Simulation summary

## S2Te2VZr in P-6m2
rVV10 results
computed band gap: 0.0 eV

## ordered MoS1.5Se0.5 in R3m, -2% (0001) biaxial strain
PBE+D3(BJ) results
lattice constant a: 3.120 Å
lattice constant c: 36.79 Å
density: 5.894 g/cm³
mean distance to the nearest neighbour: 2.409 Å
shortest distance from S to its first shell of neighbours: 2.383 Å
longest distance from S to its first shell of neighbours: 2.394 Å